Calculated properties

HSE06 predicts that ordered Cd0.25Zn0.75Te (No. 160) (under uniaxial strain of +4.5% in the [11-20] direction) has a theoretical direct band gap of 1.764 eV.
LDA predicts that ZnSbP (No. 156) (at the lattice parameters of HgSbP) has a theoretical band gap of 0.0 eV.
r²SCAN+D3(BJ)-ATM gives NaCl-type NaBr (+3.38% shear, axes [110] and [001]) a strain energy of 1.015 meV atom⁻¹ and a shear stress τ of 0.374 GPa.
PBEsol gives CuSnP2 (No. 122) a DOS near E_F (about ±0.2 eV) of 0.484 states/eV per atom, a G_VRH of 18.84 GPa, a polycrystalline Young's modulus (Hill) of 52.53 GPa, an elastic tensor component C11 of 92.41 GPa, an elastic tensor component C12 of 80.28 GPa and an elastic tensor component C13 of 73.19 GPa.
r2SCAN gives RbHgBiCl6 (No. 149) a cell volume per atom of 34 Å³/atom.
PBE0-1/3 gives PbSnSSe (No. 160) (+2.4% equibiaxial strain in (0001), other strain components zero) (remark: doubtful: a control may not isolate what it is meant to, or may not be quite as described) a strain energy of 8.684 meV atom⁻¹ and a mean in-plane stress σ_∥ (positive = tensile) of 2.468 GPa.
r²SCAN+D3(BJ) gives CuZnCl3 (No. 36) a lowest q = 0 optical phonon frequency ν_opt (minus sign if imaginary) of -56.95 cm-1, a ⟨ε_∞⟩ of 3.542 and a zero-frequency electronic refractive index (directional average) of 1.882.
rev-vdW-DF2 gives PbSi6C7 (I-4m2) (remark: doubtful: it includes the strain energy of another functional's geometry) a formation enthalpy of 0.0 eV/atom.
r2SCAN gives BaGe2O5 (No. 15) (remark: without LO-TO splitting) a highest optical phonon frequency at Γ of 826 cm-1.
PBEsol gives Al3As2Sb (Imm2) (remark: doubtful) a static dielectric constant of 12.
r2SCAN gives cinnabar-phase CdTe (under uniaxial strain of +1% in the [1-100] direction) a mean ε_trans of -0.297 %.
WC gives Cs2KCuF6 double perovskite a largest local spin magnetic moment μ_spin of 1.043 μB.
AM05 gives V3Zn6Al2Ga (C2/m) (at 2 GPa) a DOS near E_F (about ±0.4 eV) of 0.413 states/eV per atom.
r2SCAN gives Sr2PdGe (Amm2) an electron-phonon coupling parameter of 0.437 and an electronic mean free path at T = 300 K of 3.938 nm.
optB88-vdW gives NbSnPtS6 (P3m1) a formation enthalpy of -0.7 eV/atom.
HSEsol predicts that ZrPtO4 (I41md) has a theoretical band gap of 2.8 eV.